Calculated properties

r2SCAN+rVV10 run on ScMg2S3 (space group P6_3/mmc), (0001) surface plane finished: specific surface energy = 1.29 J/m^2
DFT-r2SCAN run on TcNb5Hf2 (space group Pmm2), (011) surface plane finished: specific surface energy = 2.29 J/m^2